Relaxed structures from a DFT study of a Ga vacancy near the interface of SiO2 on GaN(1-100)

They can include metastable forms and reference structures, such as a clean host or a free molecule. Learned potentials proposed many of the starting structures, and made any amorphous part.

A periodic cell (Ga159H8N160O140Si70, charge -3), relaxed in HSE06:
537
Lattice="12.7344 10.3688 0 -12.7344 10.3688 0 -0.7418 0.9081 25.2844" pbc="T T T"
N -1.851 4.704 0.402
N -1.84 15.071 0.417
Ga -1.824 2.731 0.606
N 4.577 4.838 0.623
Ga 1.394 8.041 0.617
N -1.89 9.892 0.649
N -11.271 10.031 0.608
N 1.462 10.038 0.602
Ga -1.836 13.095 0.607
N 4.574 15.203 0.634
Ga 1.393 18.412 0.619
Ga 1.405 2.797 0.701
N -5.021 4.61 0.698
N 1.397 4.748 0.662
Ga -1.805 7.935 0.664
Ga -4.999 8.016 0.712
Ga 7.738 8.016 0.706
N 10.851 9.887 0.652
Ga 1.402 13.157 0.7
N -5.012 14.978 0.686
N 1.395 15.111 0.677
Ga -1.803 18.301 0.667
Ga -8.185 8.055 0.819
Ga 4.551 8.05 0.812
N -8.114 10.009 0.837
N 4.623 10.012 0.828
Ga -8.141 13.249 0.82
Ga 4.595 13.242 0.814
N -5.042 9.985 0.913
N 7.702 9.989 0.904
Ga -5.01 13.068 0.957
Ga 7.736 13.064 0.951
Ga -0.213 0.241 1.515
Ga -0.252 5.423 1.47
Ga -0.218 10.602 1.51
Ga -0.252 15.786 1.483
N -0.224 2.185 1.576
Ga -3.391 5.359 1.559
Ga 2.967 5.474 1.614
N -3.395 7.31 1.631
N -0.189 7.382 1.579
N -0.227 12.554 1.575
Ga -3.4 15.728 1.559
Ga 2.967 15.84 1.606
N -3.39 17.678 1.631
N -0.184 17.739 1.59
Ga -6.563 5.42 1.664
Ga 6.173 5.428 1.655
N -6.578 7.362 1.692
N 2.921 7.422 1.668
N 6.164 7.374 1.679
Ga -3.393 10.58 1.736
Ga 2.987 10.643 1.705
Ga 9.349 10.58 1.735
Ga -9.748 10.652 1.71
N -3.334 12.524 1.731
N 9.406 12.525 1.728
N -9.752 12.597 1.683
N 2.983 12.598 1.684
N 2.919 17.78 1.674
Ga 6.149 10.629 1.844
N -6.622 12.574 1.843
N 6.116 12.572 1.834
Ga -6.592 10.64 1.855
N -0.254 4.787 3.3
Ga -0.207 2.838 3.433
N -3.391 4.771 3.418
N 2.972 4.802 3.423
Ga -0.196 7.994 3.435
N -0.215 9.968 3.37
Ga -0.228 13.183 3.425
N -3.383 15.139 3.418
N -0.23 15.147 3.351
N 2.972 15.169 3.436
Ga -0.203 18.367 3.434
N -0.207 20.325 3.376
Ga -3.353 2.82 3.532
Ga 2.965 2.853 3.521
Ga -6.578 7.991 3.536
Ga -3.381 7.963 3.48
Ga 2.943 8.008 3.52
Ga 6.15 7.984 3.538
Ga 9.347 7.963 3.479
N -3.39 9.924 3.529
N 9.357 9.924 3.527
N -9.769 9.957 3.5
N 2.966 9.979 3.498
Ga -3.374 13.188 3.535
Ga 2.967 13.21 3.511
N -6.566 15.175 3.455
N 6.153 15.162 3.495
Ga 2.941 18.38 3.511
N -6.588 9.935 3.615
N 6.157 9.943 3.605
Ga -6.608 13.239 3.63
Ga 6.152 13.211 3.615
Ga 1.352 15.779 4.348
N -1.767 2.177 4.412
N 1.36 2.171 4.363
Ga -4.962 5.411 4.398
Ga -1.77 5.403 4.362
Ga 1.356 5.414 4.375
N -8.196 7.369 4.427
N -4.974 7.355 4.423
N -1.78 7.362 4.388
N 1.351 7.379 4.4
N 4.543 7.385 4.416
N 7.766 7.36 4.422
Ga -11.378 10.612 4.378
Ga -1.774 10.581 4.389
Ga 1.349 10.603 4.381
Ga 10.97 10.592 4.389
N -1.778 12.542 4.411
N 7.779 12.549 4.447
N 1.354 12.57 4.372
Ga -4.984 15.776 4.406
Ga -1.792 15.778 4.353
Ga 4.547 15.793 4.41
N -1.775 17.727 4.389
N 1.355 17.73 4.414
Ga 4.533 5.427 4.455
Ga -8.2 10.612 4.468
Ga -4.973 10.597 4.463
Ga 4.544 10.6 4.467
Ga 7.772 10.585 4.461
N -8.206 12.54 4.45
N -4.968 12.553 4.45
N 4.539 12.566 4.451
N 1.161 4.711 6.064
N 4.746 4.721 6.141
Ga -1.772 2.843 6.245
Ga 1.371 2.882 6.218
N -4.991 4.776 6.234
N -1.849 4.786 6.207
Ga -1.772 7.992 6.242
N 10.957 9.949 6.222
N -11.365 9.95 6.212
N -1.796 9.954 6.225
N 1.339 9.98 6.197
Ga -1.798 13.189 6.242
Ga 1.369 13.169 6.225
N -1.779 15.146 6.2
N 1.369 15.136 6.193
N 4.554 15.14 6.24
N -4.921 15.153 6.24
Ga -1.775 18.369 6.237
Ga -8.193 8.007 6.271
Ga -4.98 8.001 6.263
Ga 1.404 7.959 6.274
Ga 4.512 7.96 6.295
Ga 7.753 7.995 6.267
N -8.193 9.945 6.276
N -4.982 9.948 6.277
N 4.576 9.974 6.262
N 7.772 9.954 6.278
Ga -4.988 13.209 6.281
Ga 4.546 13.175 6.28
Ga 7.772 13.191 6.275
Ga -8.197 13.261 6.279
Ga 1.374 18.376 6.253
Ga -0.175 5.408 7.129
N -9.789 12.546 7.14
N 2.95 12.523 7.146
Ga -6.6 15.777 7.138
Ga -0.207 15.778 7.146
Ga 2.951 15.778 7.139
N -0.22 2.162 7.162
Ga -3.389 5.415 7.155
N -6.592 7.36 7.167
N -3.381 7.369 7.159
N -0.215 7.372 7.206
N 6.165 7.373 7.171
N 2.95 7.601 7.218
Ga 2.948 10.508 7.165
Ga -9.788 10.623 7.16
Ga -6.592 10.603 7.163
Ga -3.378 10.598 7.155
Ga -0.206 10.588 7.152
Ga 6.152 10.591 7.16
Ga 9.372 10.6 7.155
N -6.568 12.535 7.171
N -3.38 12.553 7.181
N -0.221 12.554 7.158
N 6.169 12.558 7.167
N 9.361 12.553 7.181
Ga -3.364 15.783 7.155
Ga 6.155 15.779 7.15
N -3.356 17.737 7.159
N -0.194 17.73 7.203
N 2.951 17.729 7.202
Ga -0.2 20.97 7.156
Ga -9.778 13.261 8.942
Ga -0.212 2.835 8.969
N -3.39 4.779 9.002
N -0.232 4.785 8.994
Ga -6.594 8.003 9.002
Ga -3.363 8.009 8.984
Ga -0.168 7.998 9.046
Ga 2.958 7.994 9.028
Ga 6.133 7.998 8.999
N -9.78 9.949 8.987
N -6.591 9.943 8.985
N -3.386 9.965 8.991
N -0.208 9.96 8.993
N 2.958 9.993 9.034
N 6.151 9.961 8.989
N 9.36 9.966 8.991
Ga -6.579 13.209 8.981
Ga -3.396 13.197 9.016
Ga -0.226 13.194 8.978
Ga 2.96 13.169 8.959
Ga 6.169 13.198 8.989
Ga 9.35 13.197 9.015
N -3.37 15.147 9.003
N 2.954 15.14 8.972
N -6.549 15.155 9
N -0.217 15.153 8.993
N 6.167 15.154 8.995
Ga -3.363 18.378 8.984
N -0.204 20.312 8.989
Ga -0.178 18.373 9.052
Ga 2.956 18.385 9.051
N 2.954 4.726 9.17
Ga 4.524 5.424 9.84
N -1.801 2.194 9.941
N 1.359 2.152 9.856
Ga -4.967 5.399 9.93
Ga -1.793 5.406 9.938
Ga 1.405 5.439 9.875
N -4.973 7.351 9.861
N 7.773 7.357 9.863
Ga -11.354 10.583 9.921
Ga -8.187 10.595 9.894
Ga -5.004 10.622 9.864
Ga -1.788 10.6 9.899
Ga 1.379 10.571 9.937
Ga 4.552 10.583 9.91
Ga 7.74 10.615 9.867
Ga 10.954 10.608 9.899
N -8.16 12.529 9.86
N 1.362 12.545 9.866
N -1.802 12.563 9.94
N 4.574 12.553 9.871
Ga -4.973 15.769 9.925
Ga -1.803 15.774 9.947
Ga 1.375 15.807 9.903
Ga 4.554 15.793 9.87
N -8.188 7.374 9.98
N -1.787 7.364 9.951
N 4.56 7.39 9.99
N -4.991 12.574 9.951
N 7.744 12.574 9.951
N -1.777 17.727 9.952
N 1.392 7.4 10.091
N 1.403 17.752 10.079
Ga 1.384 2.897 11.602
Ga -4.965 8.034 11.636
Ga 7.776 8.031 11.639
Ga -8.187 13.24 11.629
Ga 1.377 13.232 11.633
N 1.328 4.849 11.745
N 4.599 4.817 11.704
N -8.206 9.95 11.72
N -5.018 9.976 11.668
N -1.79 9.952 11.723
N 4.541 9.957 11.741
N 7.728 9.978 11.674
N 10.955 9.951 11.721
Ga 4.556 13.207 11.66
N 1.365 15.196 11.72
N 4.56 15.166 11.68
Ga -1.786 2.85 11.766
N -4.953 4.772 11.797
N -1.838 4.798 11.807
Ga -8.16 8.022 11.833
Ga -1.778 8.002 11.762
Ga 4.583 8.011 11.828
N -11.346 9.925 11.752
N 1.379 9.93 11.771
Ga -5.024 13.204 11.8
Ga -1.796 13.211 11.769
Ga 7.72 13.197 11.804
N -4.932 15.146 11.802
N -1.821 15.16 11.806
Ga -1.775 18.374 11.763
Ga 1.405 7.999 11.986
Ga 1.411 18.38 11.999
N -9.784 12.608 12.505
N 2.952 12.593 12.518
N -0.158 2.15 12.609
Ga 2.986 5.401 12.617
N -6.487 7.33 12.608
N 6.265 7.338 12.62
N -3.42 7.423 12.647
Ga -6.609 10.551 12.648
Ga -3.414 10.58 12.578
Ga 9.332 10.581 12.581
N -3.398 12.513 12.635
N -0.165 12.514 12.615
N 9.342 12.514 12.636
Ga 6.146 15.742 12.644
Ga -0.206 10.539 12.688
Ga 6.139 10.538 12.664
Ga -9.774 10.63 12.697
Ga 2.962 10.602 12.711
N -6.644 12.51 12.716
N 6.097 12.508 12.725
Ga -6.576 15.744 12.659
Ga -0.21 15.734 12.742
Ga 2.985 15.771 12.651
N -3.405 17.791 12.651
Ga -0.194 20.921 12.677
Ga -3.395 5.441 12.797
Ga -0.221 5.369 12.757
Ga -3.388 15.807 12.803
N -0.255 7.331 12.915
N -0.239 17.689 12.903
N 3.109 7.371 13.101
N 3.104 17.729 13.105
H -3.37 12.782 13.617
H 9.369 12.786 13.618
O 2.894 4.462 14.146
Si -9.836 13.248 14.139
Si 0.042 2.767 14.231
Si -6.363 7.971 14.243
Si -3.522 8.184 14.244
O -6.645 9.538 14.176
O 6.117 9.544 14.2
O -3.575 9.777 14.18
O 9.177 9.777 14.184
H -9.849 10.296 14.181
H 2.881 10.302 14.202
Si 0.044 13.134 14.235
Si 2.898 13.223 14.154
O -6.695 14.769 14.2
O 2.89 14.808 14.155
O 5.982 14.779 14.181
Si -3.509 18.552 14.248
O -0.226 4.338 14.269
Si 6.384 7.971 14.253
O -0.254 9.627 14.277
Si -6.974 13.206 14.312
Si 5.757 13.208 14.319
O -0.174 14.713 14.252
O -0.222 19.983 14.257
Si -0.599 8.085 14.504
Si -0.581 18.448 14.496
O -3.312 5.056 14.591
O -3.252 15.42 14.595
O 1.515 2.323 14.777
O -8.462 12.737 14.807
O 1.51 12.67 14.782
O 4.277 12.721 14.819
O -7.52 7.087 14.948
Si 3.64 7.481 14.856
O -4.91 7.614 14.889
O 7.841 7.611 14.896
O -2.141 7.76 14.943
Si 3.636 17.847 14.868
O -2.122 18.131 14.939
O 5.22 7.09 14.951
O -1.061 1.918 15.059
O -1.081 12.317 15.061
O -6.082 12.508 15.438
O 6.674 12.546 15.44
O -9.056 8.91 15.678
O 3.689 8.913 15.673
O 0.168 17.76 15.747
O 2.851 6.461 15.831
O 0.148 7.404 15.759
O 2.859 16.816 15.839
Si -3.392 4.729 16.154
Si -3.371 15.095 16.158
O -4.851 4.173 16.544
O -4.823 14.498 16.497
Si -1.376 2.312 16.581
O -2.383 3.539 16.568
Si -1.358 12.691 16.597
O -2.332 13.944 16.62
Si -5.47 13.075 16.808
Si 7.248 13.107 16.831
O -4.488 11.861 17.145
O 8.217 11.888 17.187
O 0.001 2.759 17.283
O -3.108 5.879 17.255
Si -8.841 9.16 17.276
Si 3.901 9.16 17.271
O 0.045 13.097 17.272
O -3.153 16.255 17.263
Si 0.095 7.6 17.372
O -1.954 11.432 17.41
O 10.76 11.423 17.396
Si 0.097 17.955 17.361
Si 2.786 6.425 17.454
Si 2.786 16.786 17.463
O 0.399 9.174 17.592
O -9.94 10.292 17.646
O 2.801 10.292 17.644
O 0.399 19.528 17.584
O 1.248 6.601 17.922
O 1.245 16.958 17.921
O -9.108 7.71 17.962
O 3.634 7.71 17.957
O -7.455 9.628 17.999
O 5.285 9.629 18
O 3.412 5.105 18.138
O -6.431 13.342 18.063
O 6.252 13.36 18.062
O -1.246 7.299 18.2
Si -3.369 11.468 18.192
Si 9.361 11.483 18.203
O 3.413 15.47 18.156
O -1.251 17.651 18.173
Si -11.294 9.989 18.477
Si 1.452 9.992 18.483
Si -2.612 6.553 18.626
Si -2.621 16.926 18.623
Si 0.433 2.514 18.813
O -3.692 10.043 18.797
O 9.036 10.063 18.817
Si 0.438 12.878 18.817
O -11.929 11.339 19.043
O 1.664 3.452 19.11
O -3.79 7.533 19.134
O 0.838 11.344 19.07
O 1.638 13.851 19.137
O -3.783 17.918 19.137
Si 3.107 4.05 19.334
O -3.321 12.62 19.329
O 9.443 12.639 19.331
O -8.564 13.22 19.399
O 4.138 13.199 19.415
Si 3.095 14.417 19.352
Si -6.984 12.951 19.516
Si 5.725 12.952 19.52
Si -7.106 9.864 19.59
Si 5.629 9.869 19.591
O 1.855 9.01 19.674
O 1.845 19.39 19.679
O -0.754 2.946 19.798
Si -4.173 8.923 19.835
Si 8.56 8.933 19.845
O -6.696 11.404 19.822
O 6.041 11.41 19.819
O -0.782 13.306 19.76
O -2.304 5.621 19.938
O -2.301 16.001 19.938
O -5.789 9.007 20.033
O 6.944 9.012 20.042
Si -2.121 2.412 20.443
Si -2.14 12.774 20.427
O -8.419 9.586 20.518
O 4.316 9.597 20.519
O -6.316 13.793 20.732
O 6.389 13.802 20.733
O 3.106 4.724 20.791
Si -9.813 8.799 20.841
Si 2.927 8.8 20.842
O 3.114 15.085 20.81
O 3.351 7.268 20.93
O 3.334 17.631 20.922
O -1.847 11.293 20.958
O 10.892 11.294 20.969
O -4.571 5.332 21.153
O 5.479 5.808 21.217
O -3.31 9.117 21.206
O 9.426 9.12 21.216
O -4.564 15.713 21.15
O 5.477 16.195 21.225
Si -2.969 5.098 21.33
Si -2.965 15.47 21.328
O -2.634 3.519 21.49
Si 3.885 5.903 21.533
O -2.638 13.888 21.475
Si -6.032 15.16 21.543
Si 6.691 15.164 21.547
Si 3.882 16.278 21.539
O -0.676 9.01 21.778
Si -2.023 9.927 21.8
O -0.673 19.373 21.782
Si -2.019 20.295 21.807
O -10.673 9.171 22.142
O 2.059 9.177 22.137
O -2.39 5.785 22.705
O -2.379 16.143 22.71
Si 0.583 9.312 22.796
Si 0.585 19.675 22.801
O 3.485 5.8 23.103
O -12.415 10.888 23.124
O 0.317 10.895 23.117
O 3.478 16.178 23.11
O -6.016 15.041 23.159
O 6.699 15.046 23.164
O -2.217 10.442 23.307
O 10.525 10.433 23.317
O -4.531 11.045 23.835
O 8.211 11.05 23.828
O -4.474 6.6 23.928
O -7.31 11.077 23.898
O 5.429 11.083 23.892
O -10.105 11.266 23.858
O 2.63 11.271 23.851
O -4.458 16.968 23.929
Si -2.869 6.47 24.111
O -7.108 6.808 24.124
O 5.636 6.803 24.107
Si -2.857 16.834 24.115
O 0.554 8.45 24.15
O 0.558 18.81 24.156
Si -5.837 5.849 24.259
Si -3 11.408 24.301
Si 9.741 11.406 24.304
Si -11.637 11.662 24.282
Si 1.097 11.665 24.276
Si -5.826 16.217 24.252
O -2.65 2.598 24.373
O 0.785 2.853 24.376
Si 4.047 6.619 24.374
O -2.32 7.934 24.369
O -2.656 12.97 24.371
O 0.788 13.227 24.372
Si 4.04 16.991 24.382
O -2.299 18.294 24.378
O -9.247 8.102 24.529
O 3.5 8.103 24.514
H -5.706 8.726 24.481
H 7.052 8.728 24.474
Si -8.705 11.673 24.521
Si 4.031 11.673 24.514
O 4.076 13.267 24.55
Si -5.879 11.54 24.563
Si 6.862 11.542 24.555
O -8.658 13.265 24.557
O -5.785 13.111 24.674
O 6.953 13.114 24.666
H 0.696 5.984 24.981
H 0.685 16.355 24.998
